Computed values

crystal  symmetry  case  method  remark  result
gaseous RhS2⁺  -  triplet, rearranged, cation of: rhodium disulfide  ωB97M-V//ωB97X-D3(BJ)  the singlet is spin-contaminated, so the true gap is probably about twice this; a ground state's spin is unsure  electronic energy of the singlet relative to the triplet 0.01 eV
thermal ALD of CoAl on Al/Co-terminated CoAl(110) from Co(acac)3, then Al(CH3CH(CH2)CH3)3  -  doses: 10 Pa for 2 s then 100 Pa for 10 s, with 5 s purges, acac: acetylacetonate  a mean-field microkinetic model on r²SCAN+rVV10//rev-vdW-DF2 (worse than guessing on published processes)  this model missed its lab check; the model has no sink for the precursor's carbon, so any that stays limits growth; the slab's lower magnetic state isn't used; no growth of CoAl, with solid Al2O3 favoured; that may be false, as this functional puts deposition too far uphill  net Al growth per cycle (300 °C) 0.00 atoms/nm²; net Co growth per cycle (300 °C) 0.00 atoms/nm²
gaseous Ta(OMe)2  -  name: dimethoxotantalum  PBE0-D3(BJ)//ωB97X-D3(BJ)  not checked against measurements; a ground state's spin is unsure  vertical ionization energy 6.60 eV; adiabatic ionization energy 6.39 eV; vertical electron affinity 0.34 eV; adiabatic electron affinity 0.42 eV; anion vertical detachment energy 0.43 eV
Si(100)-(2×1), with one Cl on each dimer atom  -  F atom (bonded to Si of the surface; F-surface Si 1.65 Å) of reacted NF3 (split into N (on Si) and 3 × F (on Si)), coverage 0.85 per nm²  r²SCAN+rVV10  other products may be lower  height above the adsorbate-free surface's top heavy atom -2.5 Å
interstitial H in amorphous In-Ga-Zn oxide (In:Ga:Zn = 2:2:1)  -  Fermi level at the conduction band minimum, against ½H2  r²SCAN  a learned potential made the glass; not checked against measurements  standard deviation over sites of the formation energy (charge +1) 0.23 eV; standard deviation over sites of the formation energy (charge -1, counting only the hydride at -1) 0.40 eV
single N-for-O substitution in an amorphous oxide with cation composition In:Ga:Zn = 3:2:1  -  at an O site originally bonded to Ga at 1.82 Å, Zn at 1.88 Å, In at 2.14 Å, Fermi level at the conduction band minimum, against ½N2 and ½O2  HISS  a learned potential made the glass; not checked against measurements, and a related check on crystals missed; one site in one model  formation energy (charge +1) 4.94 eV; formation energy (charge -1) 4.41 eV
GaN(10-10) with NH2 on every surface Ga and H on every surface N, one per atom  -  reaction N-H* + N-GaMe2* → (N)2GaMe* + CH4 (later ligand exchange; following N-H* + GaMe3 → N-GaMe2* + CH4; the grafted Ga is bonded to one N and one NH2 of the surface), 0.99 nm² cell  rev-vdW-DF2//r²SCAN+rVV10  not checked against measurements; other bonds change too  reaction energy (to the separated products) 0.57 eV; reaction energy (to the adsorbed products, before desorption) 0.44 eV; desorption energy of the gaseous product 0.13 eV
initially bare cubic TaN(100), after adsorbing 7.8 Cl per nm²  -  0.77 nm² cell  rev-vdW-DF2//r²SCAN+rVV10  r2SCAN+rVV10's magnetism here may be an artefact; the starting surface has a lower form  work function 6.01 eV; change in work function from the unmodified surface 2.49 eV
amorphous In-Ga-Zn-O (In:Ga:Zn = 3:1:2)  -  In atom (bonded to 6 O at 2.05 to 2.41 Å), defect-free, quenched sample 4  HSE06 on r²SCAN geometries  such values missed their lab check, which had only other elements; a learned potential made the glass; the sign means little, as η is near 1  quadrupole coupling C_Q of ¹¹⁵In -322 MHz
S-substitutional Ge in freestanding ML 2H-MoS2  -  -  rev-vdW-DF2  -  most stable charge with Fermi level in mid gap 0.00 e
bare (110) face of W  -  one impact of a neutral 15 eV Ar atom, incident along the normal, aimed at a point 0.1 Å from the middle of the widest gap between the top atoms, on a line that passes 1.57 Å from W at the top and 1.73 Å from W at the top, slab at 0 K  r²SCAN molecular dynamics  not checked against measurements; one trajectory, not a mean  kinetic energy of the reflected Ar 6.77 eV; share of its energy that the reflected Ar keeps 45.1 %; exit angle of the reflected Ar (from the normal) 3 degrees; scattering angle of the reflected Ar (from its incident direction) 177 degrees
TiAlN2  I41/amd  Zn migration by the vacancy mechanism, an ordered alloy, on N's site, paired with a vacancy of N  optB86b-vdW on r²SCAN geometries  the same calculation in r2SCAN missed its lab check; diffusion in real samples may be far faster  activation energy of diffusion with equilibrium vacancies (against N2) 6.44 eV